Calculated properties

CrRuTlO₆ [P312, No. 149] by DFT (PBEsol) -> net magnetic moment μ 0.11 μB/atom
ZrMnY₂S₆ [R3, No. 146], -0.8% equibiaxial strain in (101̄0) by r2SCAN meta-GGA -> net magnetic moment μ 0.50 μB/atom
RuFeCoGa [F-43m] by DFT-LDA -> net magnetic moment μ 1.06 μB/atom
Cu₃RuCa₂O₆ [C2/m, No. 12] by r2SCAN meta-GGA -> net magnetic moment μ 0.25 μB/atom
BiNdTe [P4/nmm, No. 129] by PBEsol+U+SOC -> net magnetic moment μ 0.99 μB/atom
CsMnC3N3 [Fm-3m], -1.5% uniaxial strain along [111] by OFR2 -> net magnetic moment μ 0.12 μB/atom
VNb₃As₄Te₄ [C2, No. 5], under an applied pressure of 8 GPa by HSE06 hybrid DFT -> net magnetic moment μ 0.20 μB/atom
Sm₂CN₂O₂ [P3̄m1, No. 164] by DFT (PBEsol) -> net magnetic moment μ 1.43 μB/atom
MnB₄ [Immm, No. 71] by r2SCAN+SOC -> net magnetic moment μ 0.13 μB/atom
FeNi₃ [P6₃/mmc, No. 194] by PBEsol+SOC -> net magnetic moment μ 1.16 μB/atom [measured: FeNi3 (Cu3Au type, Pm-3m): saturation moment per atom 1.2 μB (0 K, ordered state)]
TiV₄SSe₉ [P3m1, No. 156] by rVV10 -> net magnetic moment μ 0.22 μB/atom
C1b MnNiSb by DFT-LDA -> net magnetic moment μ 1.33 μB/atom [measured: saturation moment per atom 1.33 μB (C1_b half-Heusler)]
Cr3AlN2 [P63/mmc] by DFT (PBEsol) -> net magnetic moment μ 0.70 μB/atom
CoCa₂I₆ [P3̄1m, No. 162], under an applied pressure of 1 GPa by rev-vdW-DF2 -> net magnetic moment μ 0.33 μB/atom
Mo₂VTiO₆ [R3, No. 146], uniaxially strained by -1% along [0001] by HSE06 hybrid DFT (remark: doubtful) -> net magnetic moment μ 0.10 μB/atom
MnWSe₄ [C2/m, No. 12] by r2SCAN+rVV10 -> net magnetic moment μ 0.43 μB/atom